## β-cuprous chloride (10-10) surface, 9.9 Å film
DFT-PBE results
remark: doubtful: the cells may differ in a second way, such as a distortion that only some of them made, so their differences needn't come from the stated change
conduction band minimum below the vacuum level: 4.19 eV

## HfZrS2Te2 (space group Pm)
DFT (LDA) results
D(E) averaged from about 0.2 eV below to about 0.2 eV above EF: 0.219 states/eV per atom

## SrPd2As2 (space group I4/mmm), neutral As-on-Pd antisite, 25-atom cell
DFT-PBE results
remark: doubtful: the cell's symmetry or starting geometry may have kept it from a lower structure
mean radial displacement of the defect's first coordination shell (positive outward): 0.233 Å
maximum atomic displacement in the host lattice: 0.235 Å

## NaNbS2 (10-10) surface (space group P63/mmc), 5.9 Å film
DFT-PBE results
surface energy γ: 1.13 J/m^2

## Sb2Se2Te (space group R-3m)
PBE+D3(BJ) results
a-axis length: 4.112 Å
unit cell dimension c: 28.54 Å
mass density: 6.308 g/cm³
mean nearest-neighbor separation: 2.880 Å
mean interlayer distance: 9.512 Å
measured: a = 4.105 Å (tetradymite type)

## Hg3Zn2CdS3Se3 (10-10) surface (space group P31m), 12.4 Å film
r2SCAN+rVV10 results
conduction band minimum below the vacuum level: 4.64 eV

## Bi2SbTe3 (space group P3m1), neutral Te vacancy (site 4 of 6), 36-atom cell, from the pure elements
revPBE+D3(BJ) results
remark: doubtful: it includes the strain energy of another functional's geometry
defect formation enthalpy ΔHf: 2.12 eV

## Mg3H2Cl4 (space group I4/mmm)
DFT (LDA) results
CBM effective mass: 0.63 m0

## Hg2ZnTe3 (space group Imm2)
rSCAN results
remark: doubtful: it includes the strain energy of another functional's geometry
ΔHf: -0.31 eV atom⁻¹

## In3Al2As5 (100) surface (space group Imm2), 6.3 Å film
DFT-PBEsol results
conduction band minimum below the vacuum level: 4.74 eV

## In3GaTe4 (space group Pm), freestanding sheet, 1 layer
PBEsol+D3(BJ) results
calculated band-gap energy: 1.34 eV

## L12 Pd3Fe (space group Pm-3m)
LDA (VWN) results
D(E) averaged from about 0.2 eV below to about 0.2 eV above EF: 1.034 states/eV per atom
Fermi velocity averaged over the Fermi surface: 2.740 10⁵ m/s
spin polarization near EF: -48.69 %
highest spin moment of any atom: 3.276 μB
measured: ordered moment = 2.72 μB (Cu3Au type, for Fe, ordered state)

## ThGeTe (space group I4/mmm)
r2SCAN+SOC results
remark: doubtful
D(E) averaged from about 0.4 eV below to about 0.4 eV above EF: 0.205 states/eV per atom

## β-Mn2V2O7 (space group C2/m)
MACE-MPA-0 (machine-learned potential) results
remark: not the ground state
compression modulus: 103 GPa

## HfGeO4 (space group I41/a), (001) surface, 8.0 Å film
DFT-PBEsol results
remark: doubtful: it includes the strain energy of another functional's geometry
surface energy γ: 1.31 J/m^2

## In2AlGa3N6 (space group Cm)
PET-OMAD-S (machine-learned potential) results
vL (polycrystal): 6.655 km/s
transverse acoustic velocity vT in polycrystalline form: 3.630 km/s
Debye temperature from elastic constants: 519.5 K